Computed values

rVV10 gives BaCa2I6 (space group R-3m, No. 166) an elastic stiffness coefficient c13 of 10.29 GPa, an elastic stiffness coefficient c33 of 20.96 GPa, an elastic stiffness coefficient c44 of 6.64 GPa and a Hill-averaged Poisson ratio of 0.299.

DFT (PBEsol) gives Sc2InAl3N6 (space group P3m1, No. 156) an elastic stiffness coefficient c13 of 94.52 GPa, an elastic stiffness coefficient c33 of 495.1 GPa, an elastic stiffness coefficient c44 of 130.7 GPa, a Hill-averaged Poisson ratio of 0.234, a vL (polycrystal) of 9.056 km/s and a polycrystalline shear wave velocity of 5.337 km/s.

DFT (PBEsol) predicts that Hf2AlC (space group R-3m) has an elastic stiffness coefficient c13 of 71.51 GPa, an elastic stiffness coefficient c33 of 247.3 GPa, an elastic stiffness coefficient c44 of 86.48 GPa, a direction-averaged Drude plasma frequency of 4.131 eV, a free-carrier plasma energy in the ab plane of 4.806 eV and a product of resistivity and electron mean free path, averaged over directions of 18.45 10⁻¹⁶ Ω m².

DFT (PBEsol) gives MoSiSb (space group I4mm) an elastic stiffness coefficient c13 of 81.99 GPa, an elastic stiffness coefficient c33 of 201.5 GPa, an elastic stiffness coefficient c44 of 71.80 GPa, a direction-averaged Drude plasma frequency of 5.957 eV, a free-carrier plasma energy in the ab plane of 5.555 eV and an ωp ∥ c of 6.689 eV.

DFT (PBEsol) predicts that chalcopyrite zinc silicon nitride has an elastic stiffness coefficient c13 of 167.9 GPa, an elastic stiffness coefficient c33 of 302.7 GPa, an elastic stiffness coefficient c44 of 171.8 GPa, a Hill-averaged Poisson ratio of 0.261, a vL (polycrystal) of 8.685 km/s and a polycrystalline shear wave velocity of 4.942 km/s.

DFT (PBEsol) predicts that BaCa2Ag (space group P4/mmm, No. 123) has an elastic stiffness coefficient c13 of 12.04 GPa, an elastic stiffness coefficient c33 of 29.95 GPa, an elastic stiffness coefficient c44 of 11.33 GPa, a direction-averaged Drude plasma frequency of 3.173 eV, a free-carrier plasma energy in the ab plane of 3.329 eV and an ωp ∥ c of 2.834 eV.

HISS+SOC gives AgAuZnSiSe4 (space group I-4) an elastic stiffness coefficient c13 of 55.25 GPa, an elastic stiffness coefficient c33 of 91.15 GPa, an elastic stiffness coefficient c44 of 22.38 GPa, a Hill-averaged Poisson ratio of 0.358, a vL (polycrystal) of 3.818 km/s and a polycrystalline shear wave velocity of 1.793 km/s.

DFT (PBEsol) gives BaLu3 (space group P4/mmm, No. 123) an elastic stiffness coefficient c13 of 21.74 GPa, an elastic stiffness coefficient c33 of 48.26 GPa, an elastic stiffness coefficient c44 of 20.59 GPa, a direction-averaged Drude plasma frequency of 3.621 eV, a free-carrier plasma energy in the ab plane of 4.090 eV and an ωp ∥ c of 2.423 eV.

r2SCAN meta-GGA predicts that AlB4P4Sb (space group I-4, No. 82) has an elastic stiffness coefficient c13 of 77.39 GPa, an elastic stiffness coefficient c33 of 253.8 GPa, an elastic stiffness coefficient c44 of 133.9 GPa, a Hill-averaged Poisson ratio of 0.172, a HV (empirical estimate) of 16.98 GPa and a vL (polycrystal) of 8.822 km/s.

PBEsol+D3 gives Sr4Sb2O (space group I4mm, No. 107) (remark: doubtful) an elastic stiffness coefficient c13 of 23.13 GPa, an elastic stiffness coefficient c33 of 88.61 GPa, an elastic stiffness coefficient c44 of 22.47 GPa, a Hill-averaged Poisson ratio of 0.239, a vL (polycrystal) of 4.229 km/s and a polycrystalline shear wave velocity of 2.477 km/s.

DFT (PBEsol) gives BaH2CdO2Cl2 (space group P3m1, No. 156) an elastic stiffness coefficient c13 of 30.04 GPa, an elastic stiffness coefficient c33 of 57.88 GPa, an elastic stiffness coefficient c44 of 12.59 GPa, a Hill-averaged Poisson ratio of 0.417, a vL (polycrystal) of 3.490 km/s and a polycrystalline shear wave velocity of 1.320 km/s.

DFT (PBEsol) predicts that Fe3InSn2 (space group P6/mmm) (remark: not the ground state) has an elastic stiffness coefficient c13 of 51.06 GPa, an elastic stiffness coefficient c33 of 225.5 GPa, an elastic stiffness coefficient c44 of 59.74 GPa, a highest spin magnetic moment among all atomic sites of 1.821 μB, a Hill-averaged Poisson ratio of 0.261 and a vL (polycrystal) of 4.976 km/s.

DFT (PBEsol) gives Mg2Zn3SeTe4 (space group R3m, No. 160) an elastic stiffness coefficient c13 of 28.43 GPa, an elastic stiffness coefficient c33 of 81.34 GPa, an elastic stiffness coefficient c44 of 15.63 GPa, a Hill-averaged Poisson ratio of 0.320, a vL (polycrystal) of 3.834 km/s and a polycrystalline shear wave velocity of 1.973 km/s.

WC predicts that K3F2Cl (space group P-3m1, No. 164) has an elastic stiffness coefficient c13 of 19.56 GPa, an elastic stiffness coefficient c33 of 43.26 GPa, an elastic stiffness coefficient c44 of 20.45 GPa, a Hill-averaged Poisson ratio of 0.264, a vL (polycrystal) of 4.465 km/s and a polycrystalline shear wave velocity of 2.530 km/s.

DFT (PBEsol) gives CdInPSe (space group R3m, No. 160) an elastic stiffness coefficient c13 of 38.66 GPa, an elastic stiffness coefficient c33 of 105.9 GPa, an elastic stiffness coefficient c44 of 19.56 GPa, a Hill-averaged Poisson ratio of 0.328, a vL (polycrystal) of 4.149 km/s and a polycrystalline shear wave velocity of 2.097 km/s.

DFT-LDA predicts that TiSeHI (space group R3m, No. 160) has an elastic stiffness coefficient c13 of 13.22 GPa, an elastic stiffness coefficient c33 of 50.54 GPa, an elastic stiffness coefficient c44 of 12.33 GPa and a Hill-averaged Poisson ratio of 0.249.